Simulation summary

| Crystal | Space group | Case | Functional | Remark | Total magnetic moment per atom [μB per atom] | lab value |
|---|---|---|---|---|---|---|
| MnNi₃F₈ | P2/m | - | LDA+U | - | 0.25 | - |
| Fe₂Cu₂InAl | P-6m2 | P = 2.5 GPa | PW91 | - | 0.74 | - |
| PdMn | Pm-3m | at the lattice parameters of HgMn | RPBE | - | 0.00 | - |
| FeI3O9 | P63 | +0.8% uniaxial strain along [0001] | DFT-PBE | not the ground state; doubtful | 0.38 | - |
| MnP-type FeAs | Pnma | +1.5% biaxial strain in the (100) plane | DFT-PBEsol | - | 0.00 | - |
| Hf₂CoNi₃Si₄ | C222 | - | LAK | - | 0.15 | - |
| VNiSi | F-43m | - | DFT-PBE | - | 0.31 | - |
| Li₄TiVO₆ | C2/c | - | PBE+U | - | 0.08 | - |
| MnCoPd2 | Pmmm | +0.5% uniaxial strain along [001] | WC | - | 1.59 | - |
| CoNiCu | P3m1 | - | DFT-r2SCAN | - | 0.83 | - |
| CoFe | Cm | +0.8% uniaxial strain parallel to [100] | DFT (LDA) | - | 2.21 | unstrained CoFe (Pm-3m): saturation moment per atom = 2.42 μB (ordered alloy) |
| hexagonal perovskite RbNiCl₃ | - | +2% uniaxial deformation along [0001], cell otherwise fixed | DFT-PBEsol | - | 0.40 | - |
| Fe₄C | Pm-3m | - | DFT-PBEsol | - | 1.47 | - |
| delafossite AgCrO2 | R-3m | - | rSCAN | - | 0.75 | - |
| CrMoCN | R3m | - | SCAN | doubtful | 0.29 | - |
| FeSe | P6₃/mmc | FM state | DFT (LDA) | - | 0.76 | - |